We ran rev-vdW-DF2 on the band of the skeletal bend at N bonded to two C and Si (mixed with the rock of CH3 bonded to C; one mode per cell) at the reacting site after the step O-SiMe3* + SiH2(NEt2)2 → O-SiH2(NEt2)* + SiMe3(NEt2) (earlier: SiMe3(NMe2) binds at O-H and loses NMe2 as HNMe2) on (101) surface of α-cristobalite SiO₂ with 4.9 Q³ silanols/nm² (lateral cell size 1.6 nm²) (remark: such values missed their lab check in r2SCAN+rVV10; the product may have lower forms; less sure, as it couples to atoms that were held) and found that its harmonic wavenumber is 489 cm-1.